Compound	Space group	Case	Method	Formation energy E_f [eV]
α-cesium antimony chloride	P321	neutral interstitial oxygen atom (O_{i}), 28-atom cell, from the pure elements	SevenNet-0+D3(BJ) (machine-learned potential)	0.56